Simulation summary

With AM05, we obtain for molybdenum at the nickel position in δ-Al3Ni2 (space group No. 164) (sublattice concentration 1/12) (remark: doubtful: it includes the strain energy of another functional's geometry) a substitution energy of 3.09 eV. Calculations on yttrium at the lanthanum position in orthorhombic LaInO3 (sublattice concentration 1/8) with PET-OMat-S (machine-learned potential) yield a substitution energy of 0.07 eV. With HSE06, we obtain for Nb substituting for Co in delafossite PdCoO2 (space group R-3m) (1 in 7) a substitution energy of -1.52 eV. Calculations on germanium at the niobium position in zeta-Nb2O5 (sublattice concentration 1/8) with r2SCAN+D3(BJ)-ATM yield a substitution energy of 6.47 eV. With HSE06, we obtain for vanadium at the scandium position (3-fold site) in hexagonal Sc4InN3 (space group No. 194) (sublattice concentration 1/24) (remark: doubtful: it includes the strain energy of another functional's geometry) a substitution energy of 2.02 eV. Calculations on Au substituting for Hg in Cd3HgSe4 (space group Pmn21) (1 in 4) with r²SCAN yield a substitution energy of 1.51 eV. With LDA, we obtain for cadmium at the indium position in cubic ZrNi4In (space group No. 216) (sublattice concentration 1/4) (remark: doubtful: it includes the strain energy of another functional's geometry) a substitution energy of 0.16 eV. Calculations on silicon at the tin position in orthorhombic BaAu2AlSn (space group No. 67) (sublattice concentration 1/6) with HSE06 yield a substitution energy of 0.86 eV. With SOGGA, we obtain for In substituting for Cu (site 2 of 2) in Cu3SbS4 (space group Pmn21) (1 in 12) (remark: doubtful: it includes the strain energy of another functional's geometry) a substitution energy of -0.22 eV. Calculations on Br substituting for Se in MgCd3SeTe3 (space group Amm2) (1 in 4) with PET-OMAD-S (machine-learned potential) yield a substitution energy of 0.03 eV. With PBEsol, we obtain for niobium at the scandium position in cubic Sc4C3 (space group No. 220) (sublattice concentration 1/16) (remark: doubtful) a substitution energy of 0.81 eV. Calculations on boron at the carbon position in monoclinic MnCO3 (space group No. 13) (sublattice concentration 1/6) with PBEsol (remark: not the ground state) yield a substitution energy of -2.53 eV.